Calculated properties

When Ba1 Cu1 Ir2 (R3m, no. 160) (-2.4% isotropic strain within the (0001) plane) is calculated with PET-OMat-S (machine-learned potential), the energy difference ΔE with respect to the unstrained lattice is 27.92 meV per atom and the mean biaxial stress (tension positive) is -8.293 GPa.